{"compound": "Rh3Cu", "space_group": "P-6m2", "system": "(11-20) surface, 8.0 Å film", "method": "r2SCAN+SOC", "work function [eV]": 4.46}
{"compound": "MgNi2Si2", "system": "(100) film, about 11 Å thick (on the ordered crystal's own axes), with In for the outermost Mg", "method": "DFT (r2SCAN)", "work function [eV]": 4.76}
{"compound": "orthorhombic TaNi5", "space_group": "Cmmm", "system": "(100)-oriented surface, 3.6-Å-thick slab", "method": "DFT (PBEsol)", "work function [eV]": 4.78}
{"compound": "tetragonal ScNi2B2C (scandium nickel borocarbide)", "space_group": "I4/mmm", "system": "(100)-oriented surface, 6.7-Å-thick slab", "method": "r2SCAN+rVV10", "work function [eV]": 4.46}
{"compound": "monoclinic NbNi2Te2Se", "space_group": "P21/m", "system": "nanosheet, layer number N = 1", "method": "HSE03+SOC", "remark": "doubtful", "work function [eV]": 4.93}
{"compound": "rhombohedral Hf2S3", "space_group": "R-3", "system": "(11-20)-oriented surface, 12.1-Å-thick slab", "method": "HISS", "work function [eV]": 4.31}
{"compound": "ZrPd2In", "space_group": "P4/mmm", "system": "(110) surface, 4.8 Å film", "method": "DFT-LDA", "work function [eV]": 4.05}
{"compound": "Mg5Ag4Zn", "space_group": "P4/mmm", "system": "(101) surface, 9.8 Å film", "method": "DFT (PBEsol)", "work function [eV]": 3.80}